Computed values

We ran DFT-PBEsol on FeCo4Ni (P6/mmm) and found that its longitudinal sound velocity v_l (polycrystalline) is 6.138 km/s, its S-wave velocity of the polycrystalline material is 3.083 km/s and its elastic Debye temperature θ_D is 467.1 K.

We ran DFT-r2SCAN on Ag2Sb2MnSe6 (C2/m) (lattice parameters set to Ag2Sb2MnS6 values) and found that its longitudinal sound velocity v_l (polycrystalline) is 4.367 km/s, its S-wave velocity of the polycrystalline material is 2.142 km/s and its elastic Debye temperature θ_D is 259.2 K.

We ran SevenNet-l3i5 (machine-learned potential) on L12 Ni3Pt (Pm-3m) and found that its longitudinal sound velocity v_l (polycrystalline) is 4.981 km/s, its S-wave velocity of the polycrystalline material is 2.458 km/s and its elastic Debye temperature θ_D is 357.4 K.

We ran DFT-PBEsol on CsHgCl3 (Pm-3m) (lattice parameters set to CsPbCl3 values) and found that its longitudinal sound velocity v_l (polycrystalline) is 2.147 km/s, its S-wave velocity of the polycrystalline material is 1.223 km/s and its elastic Debye temperature θ_D is 123.2 K.